Computed values

amorphous In-Ga-Zn-O (In:Ga:Zn = 10:1:1), O atom (bonded to 4 In; 2.93 Å from the defect) at an O vacancy holding one H (charge +1; as H on metal; the missing O was bonded to 2 In and 1 Ga; nearest metals In at 1.8 Å, In at 2.2 Å, Ga at 2.8 Å, In at 3.2 Å and In at 3.6 Å)
functional: r²SCAN
remark: such values missed their lab check; a learned potential made the glass
C_Q (e²qQ/h) of ¹⁷O: -1.80 MHz
EFG tensor asymmetry: 0.31